Simulation summary

| Crystal | System | Method | Remark | Result |
|---|---|---|---|---|
| α-cristobalite SiO2(101) surface with 4.9 single silanol groups per nm² | C atom (in C9H23HfN3; bonded to 3 H and N; C-N 1.46 Å) of the adsorbed product of the step O-Hf(NEtMe)3* + H → O-Hf(NEtMe)2(NMeCHMe)* + H2 (earlier: Hf(NEtMe)4 binds at O-H and loses NEtMe as HNEtMe), surface coverage 0.61 nm⁻² | HSE06 ΔSCF on r2SCAN+rVV10 geometries | its lab check passed, but had no case like this; the product may have lower forms | core-level C 1s binding energy (from the vacuum level of the adsorbate-free surface, calibrated to one measured line) 291.21 eV |
| Ru(0001), with a quarter layer of O in hcp hollows (2×2) | C atom (bonded to 3 H and N; C-N 1.45 Å; one of 3 alike) of intact adsorbed Al(NMe2)3, coverage 0.99 per nm² | r2SCAN ΔSCF on r2SCAN+rVV10 geometries | its lab check passed, but had no case like this | core-level C 1s binding energy (from the Fermi level, calibrated to one measured line) 285.28 eV |
| clean Mo(110) surface | C atom (bonded to 3 H and Si; one of 3 alike) of intact adsorbed SiMe3(NEt2), surface coverage 0.89 nm⁻² | r2SCAN ΔSCF on r2SCAN+rVV10 geometries | its lab check passed, but had no case like this | core-level C 1s binding energy (from the Fermi level, calibrated to one measured line) 284.29 eV |
| adsorbate-free Si(100) with buckled Si-Si dimers in a p(2×2) arrangement | C atom (bonded to 2 H, N and C; one of 2 alike) of intact adsorbed SiH3(NEt2), surface coverage 0.85 nm⁻² | PBEsol ΔSCF on r2SCAN+rVV10 geometries | its lab check passed, but had no case like this; at best metastable, as a reacted form is lower | core-level C 1s binding energy (from the vacuum level of the adsorbate-free surface, calibrated to one measured line) 290.91 eV |